Calculated properties

According to DFT-r2SCAN, Zr4RhCu (Cmmm) has a DOS within ~0.4 eV of EF of 0.620 states/eV per atom.

According to DFT-r2SCAN, ordered Cd0.5Hg0.5Se (R-3m) has an E_form of -0.4 eV atom⁻¹.

According to DFT-r2SCAN, LaZnAlGaGe (P4mm) (2 + 2 superlattice) has an E_form of -0.5 eV atom⁻¹.

At the vdW-DF-cx level, ScSbIn2O6 (R3) (superlattice period 1 + 1) shows an E_form of -2.1 eV atom⁻¹.